First-principles data

hexagonal MoP$_{4}$Ta$_{2}$W(11-20) surface in No. 187, thickness t = 6.5 Å
functional: HSE06
WF: 4.36 eV

tetragonal AuGe$_{2}$Zr$_{2}$ in No. 127, Hf incorporated on the Zr sublattice, substituted fraction x = 1/12
functional: r2SCAN
substitution energy: 0.44 eV

SrMg2As2 in P-3m1, (10-11) surface, 6.8 Å film
functional: HISS
remark: doubtful: it includes the strain energy of another functional's geometry
specific surface energy: 0.54 J m⁻²

hexagonal Au$_{7}$Cu$_{2}$ in No. 189, neutral vacant Cu site, periodic cell with 27 atoms
functional: HSE06
remark: doubtful
average DOS within approximately ±0.4 eV of the Fermi level: 0.263 states/eV per atom

tetragonal AgPd$_{9}$Pt$_{2}$ in No. 123, neutral O interstitial defect, periodic cell with 24 atoms
functional: HSE06
average DOS within approximately ±0.4 eV of the Fermi level: 0.905 states/eV per atom

AuCu I, Ga incorporated on the Cu sublattice, substituted fraction x = 1/16
functional: PBEsol
remark: doubtful: it relaxed to a cell whose proportions differ from the given one's by over 8%
substitution energy: -0.31 eV

orthorhombic Ge$_{2}$Sr, neutral vacant Ge site (site 3 of 3), periodic cell with 24 atoms
functional: r2SCANh
remark: doubtful
calculated maximum gap around the Fermi energy: 0.334 eV
calculated energy gap between occupied and unoccupied states: 0.334 eV

orthorhombic Ni$_{3}$Rh in No. 59
functional: PBEsol
cell volume per atom: 11.3 Å³/atom